Calculated properties

At the r2SCAN+rVV10 level, NiCo (#221) shows a calculated energy gap of 0.00 eV.

At the OFR2 level, beta-cristobalite SiO2 (I-42d) (+1.5% biaxial strain in the (100) plane) shows a calculated energy gap of 5.76 eV. As measured, unstrained SiO2 (phase not stated) has a band gap of 9.0 eV (indirect).

At the DFT-r2SCAN level, Sr$_{4}$Cd$_{4}$SiGe$_{3}$ (#107) (in the Ca$_{4}$Cd$_{4}$SiGe$_{3}$ lattice) shows a calculated energy gap of 0.00 eV.

According to DFT-HSE06, RbAgMg2Sb2 (P4mm) has a calculated energy gap of 0.00 eV.

At the HSE12s+SOC level, Au$_{5}$BiF$_{8}$ (#12) shows a calculated energy gap of 1.49 eV.

At the LAK level, AgHg$_{2}$InSe$_{4}$ (#121) (remark: doubtful: the gap is so narrow that the bands may be crossed or inverted) shows a calculated energy gap of 0.10 eV.

At the HSE12 level, InGa$_{2}$Si (#47) (in the InGa$_{2}$Al lattice) shows a calculated energy gap of 0.00 eV.

At the sX-LDA level, BaMg$_{2}$P$_{2}$ (#139) shows a calculated energy gap of 0.94 eV.

At the vdW-DF2 level, Ru$_{3}$WO$_{8}$ (#71) shows a calculated energy gap of 0.00 eV.

According to r2SCAN+D3(BJ)-ATM, Rb$_{2}$OsO$_{2}$F$_{4}$ (#12) (strained +2.25% in shear between [010] and [100]) has a calculated energy gap of 1.65 eV.

At the r2SCAN+rVV10 level, ordered Sn$_{0.1}$Si$_{0.4}$Ge$_{0.5}$ (#160) (remark: doubtful: the gap is so narrow that the bands may be crossed or inverted) shows a calculated energy gap of 0.12 eV.

According to DFT-HSE06, YVN$_{2}$ (#194) (in the YNbN$_{2}$ lattice) has a calculated energy gap of 0.30 eV.

At the HSE06+D3(BJ) level, ZrSnPtS$_{6}$ (#156) (strained +2.25% in shear between [11$\bar{2}$0] and [1$\bar{1}$00]) shows a calculated energy gap of 1.00 eV.

At the HSEsol level, Pt$_{3}$Au$_{6}$ZnHg$_{2}$ (#35) ((100)-plane biaxial strain: +2%, cell clamped out of plane) shows a calculated energy gap of 0.00 eV.

According to rVV10, ReTiMo$_{2}$Te$_{8}$ (#25) has a calculated energy gap of 0.00 eV.

At the revTPSS level, LaCoC2 (Amm2) shows a calculated energy gap of 0.00 eV.

At the DFT-HSE06 level, PdPtAgZn (#139) shows a calculated energy gap of 0.00 eV.

At the DFT-HSE06 level, ZnSe (R3m) shows a calculated energy gap of 2.36 eV. In the lab, ZnSe (F-43m) shows a band gap of 2.6 eV (0 K).

At the GW (G0W0@HSE06) level, Mg2Cd4Se5Te (P3m1) shows a calculated energy gap of 1.61 eV.

At the LDA (VWN) level, GdAgGa2Al (I-4m2) shows a calculated energy gap of 0.00 eV.

At the DFT-HSE06 level, Hf2Ta2CN3 (Pmmm) shows a calculated energy gap of 0.00 eV.

At the DFT-HSE06 level, La8AgAuAl2 (I4/mmm) (+1.5% shear strain between [100] and [001]) shows a calculated energy gap of 0.00 eV.

At the DFT-r2SCAN level, MgCN$_{2}$ (magnesium cyanamide) (#166) shows a calculated energy gap of 4.25 eV.

According to r2SCAN+D3(BJ), GaAl$_{5}$P$_{5}$As (#8) (+2% (001) biaxial strain) has a calculated energy gap of 1.72 eV.